Crystal	System	Theory	Remark	Result
tetragonal ZrO2:Y,Ta (P42/nmc, 6.25% Y and 6.25% Ta relative to all cations)	in-plane lattice fixed to the polar phase's (001) plane at -2% biaxial strain, most stable orientation of this phase, one Zr28Y2Ta2O64 special quasirandom structure	r2SCAN+rVV10	this method missed its lab check	average clamped static dielectric constant 45.1; static ε_r normal to the film (constant strain, C_4 axis along the film normal) 21.1; minimum principal static dielectric constant (clamped, constant strain) 21.0; intermediate principal component of the static permittivity tensor (clamped) 53.2; largest eigenvalue of the static dielectric tensor at fixed strain 61.2
B1 MgO with 1 substitutional Be on the Mg sublattice per 16-formula-unit supercell	(111) film at -1% biaxial strain, space group Cm, pseudocubic axes a ≤ b ≤ c, single domain at 0 K and fixed strain	LDA	the same calculation in r2SCAN+rVV10 missed its lab check; r2SCAN+rVV10 misses the rise in permittivity seen in real (Be,Mg)O films	isotropic average of the static dielectric tensor 9.76; through-thickness static relative permittivity 10.4; a-axis static dielectric constant 9.68; static κ along the b axis 9.68; c-axis static dielectric constant 9.90
Sc-doped m-HfO2 (P21/c), 12.5 cat% Sc, with 3.12% compensating O vacancies	in-plane lattice fixed to the polar phase's (111) plane at +2% biaxial strain, most stable orientation of this phase, one Hf28Sc4O62 special quasirandom structure	r²SCAN	not checked against measurements	average clamped static dielectric constant 18.3; zero-frequency out-of-plane permittivity, strain-clamped, with long axis roughly 55° and twofold axis roughly 55° from the film normal and the normal in the obtuse monoclinic angle 19.6; mean high-frequency relative permittivity 4.60; minimum principal static dielectric constant (clamped, constant strain) 15.5; intermediate principal component of the static permittivity tensor (clamped) 19.7; largest eigenvalue of the static dielectric tensor at fixed strain 19.7
polar orthorhombic (Pca21) ZrO2 with Yb on 18.8% of the cation sites and compensating vacancies on 4.69% of the O sites	stress-free, one quasi-random Zr26Yb6O61 cell	HSE06	the polar phase is strongly distorted	average clamped static dielectric constant 28.2; κ along the long axis a (static, fixed strain) 22.9; ε_22(0), electronic plus ionic, at fixed strain 25.7; static dielectric constant parallel to the polarization axis c at constant strain 35.9
polar orthorhombic (Pca21) ZrO2 with Ce on 12.5% of the cation sites	(001) film at 0% biaxial strain, one quasi-random Zr28Ce4O64 cell	r2SCAN+rVV10	not checked against measurements	average clamped static dielectric constant 28.0; low-frequency dielectric constant along the growth direction at constant strain 31.6; mean high-frequency relative permittivity 5.31; κ along the long axis a (static, fixed strain) 23.3; ε_22(0), electronic plus ionic, at fixed strain 28.9; static dielectric constant parallel to the polarization axis c at constant strain 31.6
polar orthorhombic (Pca21) HfO2	(011) film, -1% epitaxial strain	LDA	not checked against measurements	average clamped static dielectric constant 20.5; low-frequency dielectric constant along the growth direction at constant strain 21.9; mean high-frequency relative permittivity 5.16; κ along the long axis a (static, fixed strain) 18.3; ε_22(0), electronic plus ionic, at fixed strain 23.0; static dielectric constant parallel to the polarization axis c at constant strain 20.3
monoclinic Hf0.5Zr0.5O2 of space group P21/c doped with Y (6.25% of cation sites) and Ge (3.12% of cation sites), compensated by vacancies on 1.56% of O sites	σ = 0, single SQS configuration, Zr15Hf14Y2GeO63	GGA-PBEsol	-	average clamped static dielectric constant 19.1; minimum principal static dielectric constant (clamped, constant strain) 16.1; intermediate principal component of the static permittivity tensor (clamped) 19.8; largest eigenvalue of the static dielectric tensor at fixed strain 21.4
Sc-doped m-Hf0.5Zr0.5O2 (P21/c), 6.25 cat% Sc, with 1.56% compensating O vacancies	in-plane lattice fixed to the polar phase's (111) plane at +2% biaxial strain, most stable orientation of this phase, one Hf15Zr15Sc2O63 special quasirandom structure	r²SCAN	not checked against measurements	average clamped static dielectric constant 19.8; zero-frequency out-of-plane permittivity, strain-clamped, with long axis roughly 55° and twofold axis roughly 55° from the film normal and the normal in the obtuse monoclinic angle 20.2; mean high-frequency relative permittivity 4.80; minimum principal static dielectric constant (clamped, constant strain) 16.7; intermediate principal component of the static permittivity tensor (clamped) 20.7; largest eigenvalue of the static dielectric tensor at fixed strain 21.9
monoclinic P21/c HfO2 co-doped with La (9.38%) and P (9.38%) on the cation sublattice	σ = 0, single SQS configuration, Hf26La3P3O64	LDA	-	average clamped static dielectric constant 18.7; minimum principal static dielectric constant (clamped, constant strain) 16.3; intermediate principal component of the static permittivity tensor (clamped) 18.8; largest eigenvalue of the static dielectric tensor at fixed strain 20.9
t-HfO2 (space group P42/nmc) co-doped with 3.12% Al and 3.12% Gd on cation sites plus 1.56% compensating V_O per O site	σ = 0, single SQS configuration, Hf30AlGdO63	r²SCAN	the same calculation in r2SCAN+rVV10 missed its lab check; the tetragonal cell is distorted, and is tetragonal only on average; linear only in small fields	average clamped static dielectric constant 30.3; minimum principal static dielectric constant (clamped, constant strain) 19.0; intermediate principal component of the static permittivity tensor (clamped) 34.6; largest eigenvalue of the static dielectric tensor at fixed strain 37.4
tetragonal ZrO2:La,Nb (P42/nmc, 12.5% La and 12.5% Nb relative to all cations)	σ = 0, single SQS configuration, Zr24La4Nb4O64	r²SCAN	the same calculation in r2SCAN+rVV10 missed its lab check; the tetragonal cell is distorted, and is tetragonal only on average	average clamped static dielectric constant 38.0; minimum principal static dielectric constant (clamped, constant strain) 24.2; intermediate principal component of the static permittivity tensor (clamped) 44.0; largest eigenvalue of the static dielectric tensor at fixed strain 45.9
anatase-structured TiO2	film orientation: (001), biaxial strain: +1%, space group: I41/amd, axes: ideal anatase cell with a ≤ b, single domain, fixed strain, 0 K	GGA-PBEsol	the same calculation in r2SCAN+rVV10 missed its lab check	isotropic average of the static dielectric tensor 66.2; through-thickness static relative permittivity 29.1; a-axis static dielectric constant 84.7; static κ along the b axis 84.7; c-axis static dielectric constant 29.1
TiO2 in the rutile structure with Ge occupying 1 of the Ti sites in 8 formula units	(110) film clamped to the lattice of SnO2, space group P1, the ideal rutile cell's axes a ≤ b, single domain at 0 K and fixed strain	r2SCAN+rVV10 with PBEsol's Born charges and ε∞	this method missed its lab check; for one orientation of the dopants; the cell is polar, so this may be a frozen ferroelectric's response; undoped rutile TiO2 comes out much too soft	isotropic average of the static dielectric tensor 94.7; through-thickness static relative permittivity 66.4; a-axis static dielectric constant 62.0; static κ along the b axis 70.6; c-axis static dielectric constant 152
Er-doped polar orthorhombic Hf0.5Zr0.5O2 (Pca2₁) with Er on 6.25% of cation sites and charge-compensating vacancies on 1.56% of O sites	(001) thin film under -2% biaxial strain, one quasirandom Hf15Zr15Er2O63 supercell	GGA-PBEsol	not checked against measurements	average clamped static dielectric constant 22.7; low-frequency dielectric constant along the growth direction at constant strain 24.9; mean high-frequency relative permittivity 5.26; κ along the long axis a (static, fixed strain) 19.6; ε_22(0), electronic plus ionic, at fixed strain 23.6; static dielectric constant parallel to the polarization axis c at constant strain 24.9
Be-doped m-HfO2 (P21/c), 3.12 cat% Be, with 1.56% compensating O vacancies	in-plane lattice fixed to the polar phase's (001) plane at +2% biaxial strain, most stable orientation of this phase, one Hf31BeO63 special quasirandom structure	GGA-PBEsol	not checked against measurements	average clamped static dielectric constant 17.9; ε_r,⊥ (static, clamped), long axis and twofold axis in the film's plane 20.1; mean high-frequency relative permittivity 4.86; minimum principal static dielectric constant (clamped, constant strain) 15.1; intermediate principal component of the static permittivity tensor (clamped) 18.5; largest eigenvalue of the static dielectric tensor at fixed strain 20.1
Sr-doped m-Hf0.5Zr0.5O2 (P21/c), 3.12 cat% Sr, with 1.56% compensating O vacancies	in-plane lattice fixed to the polar phase's (001) plane at 0% biaxial strain, most stable orientation of this phase, one Zr16Hf15SrO63 special quasirandom structure	LDA	not checked against measurements	average clamped static dielectric constant 18.5; clamped out-of-plane static dielectric constant with the long axis normal to the film and the 2-fold axis in-plane 15.5; mean high-frequency relative permittivity 5.11; minimum principal static dielectric constant (clamped, constant strain) 15.2; intermediate principal component of the static permittivity tensor (clamped) 19.7; largest eigenvalue of the static dielectric tensor at fixed strain 20.5